Simulation summary

DFT-HSE06 gives C15H10ClFO (space group P-1, No. 2) a computed min. direct gap of 2.95 eV and a computed Eg^SOC of 2.95 eV. DFT-r2SCAN gives CaAg2PdF6 (space group C2/m, No. 12) a VB1–VB2 splitting of 0.36 eV.